[PBEsol] tetragonal Al3Ir2Fe (space group P4/mmm): K_0 = 230 GPa
[PET-OMat-S (machine-learned potential)] La2Si2Te (space group R-3m): Hill shear modulus = 32.56 GPa, Hill-averaged Young's modulus = 83.23 GPa, elastic tensor component C11 = 95.10 GPa, elastic tensor component C12 = 41.62 GPa, elastic tensor component C13 = 43.24 GPa, elastic tensor component C33 = 118.8 GPa